RPBE run on W at the Ir(111)/TiN(111) coincidence interface with Ti-terminated TiN, interfacial solute density of one atom per 1.02 nm², 16:13 surface cells in coincidence at 13.9°, TiN side strained by 0.8% and 0.8% (remark: the same calculation in r2SCAN missed its lab check; an idealized interface, with no sites tried inside the TiN; the conductor would break within itself first) finished: Rice-Wang ΔW_sep per solute, solute retained on the cleaved TiN surface (< 0 embrittling) = 3.71 eV
GGA-PBEsol run on interstitial N at the coincidence interface of B20 CoSi(001) with Ti(0001), one solute atom per 1.15 nm², with Ti strained 3.4% and -0.5% to fit a 6:15 surface-cell match at 0° rotation (remark: the same calculation in r2SCAN missed its lab check; an idealized interface, with no sites tried inside the Ti; the partner has distorted; the interface was relaxed in a higher electronic state; the conductor would break within itself first) finished: Rice-Wang embrittlement energy per solute atom, signed negative for embrittlers and positive for cohesion enhancers, solute ending up on the Ti fracture surface = -0.69 eV
r²SCAN run on S substituting for Co at the coincidence interface of Si-terminated CoSi2(111) with β-Si3N4(0001), interfacial solute density of one atom per 0.49 nm², 4:1 surface cells in coincidence at 0°, Si₃N₄ side strained by -1.2% and -1.2% (remark: this method missed its lab check; an idealized interface, with no sites tried inside the Si3N4; the fracture surfaces are metastable) finished: Rice-Wang ΔW_sep per solute, solute retained on the cleaved CoSi₂ surface (< 0 embrittling) = -1.00 eV, ΔW_sep (solute on the CoSi₂ fracture surface) = -0.33 J m⁻²
GGA-PBEsol run on H at the Σ7 (321)[-111] symmetric tilt grain boundary in fcc Rh, one solute atom per 0.81 nm² (remark: only its sign in r2SCAN was checked against measurements) finished: solute-induced change in the work of separation per solute atom in the Rice-Wang model, solute staying where cleavage leaves it (negative = embrittling) = -0.47 eV
RPBE run on Pd at the coincidence interface of Cu(111) with O-terminated α-quartz SiO2(0001), one solute atom per 0.66 nm², matched at 4:1 surface cells, rotated by 0°, SiO2 strained by 2.8% and 2.8% (remark: the same calculation in r2SCAN missed its lab check; an idealized interface, with no sites tried inside the SiO2; the fracture surfaces are metastable; the conductor would break within itself first; the bare oxygen-rich face may have a lower form) finished: Rice-Wang embrittlement energy per solute atom, signed negative for embrittlers and positive for cohesion enhancers, solute ending up on the Cu fracture surface = -0.20 eV
GGA-PBEsol run on Co substituting for Al at the (112)[1-10] symmetric tilt grain boundary in θ-CuAl2, one solute atom per 0.83 nm² (remark: not checked against measurements; a lower, rearranged form isn't counted; the fracture surfaces are metastable) finished: solute-induced change in the work of separation per solute atom in the Rice-Wang model, solute staying where cleavage leaves it (negative = embrittling) = 1.04 eV
GGA-PBEsol run on Al at the Σ17 (410)[001] symmetric tilt grain boundary in fcc Cu, one solute atom per 0.79 nm² (remark: only its sign in r2SCAN was checked against measurements) finished: solute-induced change in the work of separation per solute atom in the Rice-Wang model, lowest-energy site on either fracture surface (negative = embrittling) = 0.12 eV
GGA-PBEsol run on interstitial H solute at the symmetric tilt grain boundary of C11b WSi₂ with boundary plane (114) and tilt axis [11̄0], solute coverage of one atom per 0.82 nm² (remark: not checked against measurements) finished: solute-induced change in the work of separation per solute atom in the Rice-Wang model, lowest-energy site on either fracture surface (negative = embrittling) = -0.79 eV
RPBE run on C replacing Si at the commensurate interface of B20 CoSi(001) with O-terminated α-quartz SiO₂(0001), interfacial solute density of one atom per 1.54 nm², 8:7 surface cells in coincidence at 0°, SiO₂ side strained by 2.9% and 1.8% (remark: the same calculation in r2SCAN missed its lab check; an idealized interface, with no sites tried inside the SiO2; the partner has distorted; the host has moments that may be an artifact; the interface was relaxed in a higher electronic state; the conductor would break within itself first; the fracture surfaces are metastable; the bare oxygen-rich face may have a lower form) finished: Rice-Wang ΔW_sep per solute, solute retained on the cleaved CoSi surface (< 0 embrittling) = -1.38 eV
GGA-PBEsol run on Cl substituting for Si at the coincidence interface of Si-terminated CoSi2(111) with N-terminated wurtzite AlN(000-1), interfacial solute density of one atom per 1.10 nm², 9:13 surface cells in coincidence at 13.9°, AlN side strained by 0.7% and 0.7% (remark: the same calculation in r2SCAN missed its lab check; an idealized interface, with no sites tried inside the AlN; the conductor would break within itself first) finished: Rice-Wang ΔW_sep per solute, solute retained on the cleaved CoSi₂ surface (< 0 embrittling) = -1.85 eV
r²SCAN run on interfacial Cl in the Ir(111)/bcc-Ta(110) coincidence-lattice supercell, one solute atom per 0.77 nm², with Ta strained 0.8% and -1.3% to fit a 6:5 surface-cell match at 19.5° rotation (remark: this method missed its lab check; an idealized interface, with no sites tried inside the Ta; the conductor would break within itself first) finished: Rice-Wang embrittlement energy per solute atom, signed negative for embrittlers and positive for cohesion enhancers, solute ending up on the Ta fracture surface = -5.89 eV, change in work of separation per unit area (solute on the Ta fracture surface) = -1.23 J m⁻²
RPBE run on Cl substituting for Ti at the coincidence interface of C54 TiSi2(001) with Ti-terminated TiN(111), one solute atom per 1.38 nm², matched at 7:19 surface cells, rotated by 4.2°, TiN strained by -3.1% and -3.6%, with a the shortest axis and c the longest (remark: the same calculation in r2SCAN missed its lab check; an idealized interface, with no sites tried inside the TiN; the host has moments that may be an artifact; the interface was relaxed in a higher electronic state; the conductor would break within itself first) finished: Rice-Wang ΔW_sep per solute, solute retained on the cleaved TiSi₂ surface (< 0 embrittling) = -3.12 eV
r²SCAN run on interstitial N at the Σ5 symmetric tilt grain boundary (310)[001] in NiSi₂ with the fluorite (CaF2) structure, solute coverage of one atom per 0.92 nm² (remark: not checked against measurements; the fracture surfaces are metastable; the cut leaves faces that lie above the crystal's plain ones) finished: solute-induced change in the work of separation per solute atom in the Rice-Wang model, lowest-energy site on either fracture surface (negative = embrittling) = -0.70 eV, Δ(2γ_int), solute at its most stable site on either fracture surface = -0.12 J m⁻², surface segregation energy from an interstitial site in bulk NiSi₂, solute at its most stable site on either fracture surface (negative if bound) = -2.50 eV
r²SCAN run on Ti at the Rh(111)‖3C-SiC(111) coincidence interface, SiC being Si-terminated, interfacial solute density of one atom per 0.75 nm², 4:3 surface cells in coincidence at 30°, SiC side strained by 0.7% and 0.7% (remark: this method missed its lab check; an idealized interface, with no sites tried inside the SiC; the conductor would break within itself first; includes a transfer of charge that parted faces wouldn't have) finished: Rice-Wang ΔW_sep per solute, solute retained on the cleaved SiC surface (< 0 embrittling) = 2.47 eV, ΔW_sep (solute on the SiC fracture surface) = 0.53 J m⁻²
r²SCAN run on silver at the coincidence-lattice interface of copper (111) with the (0001) face of β-phase Si₃N₄, interfacial solute density of one atom per 0.50 nm², 9:1 surface cells in coincidence at 0°, Si₃N₄ side strained by -0.3% and -0.3% (remark: this method missed its lab check; an idealized interface, with no sites tried inside the Si3N4; may not be fully relaxed; the conductor would break within itself first; the fracture surfaces are metastable; includes a transfer of charge that parted faces wouldn't have) finished: Rice-Wang ΔW_sep per solute, solute retained on the cleaved Si₃N₄ surface (< 0 embrittling) = 0.27 eV, ΔW_sep (solute on the Si₃N₄ fracture surface) = 0.09 J m⁻²
r²SCAN run on H in hcp Ru at the symmetric tilt grain boundary with boundary plane (101̄2) and rotation axis [12̄10], solute coverage of one atom per 0.69 nm² (remark: only its sign was checked against measurements) finished: solute-induced change in the work of separation per solute atom in the Rice-Wang model, solute staying where cleavage leaves it (negative = embrittling) = -0.73 eV, ΔW_sep (solute at its as-cleaved surface site) = -0.17 J m⁻²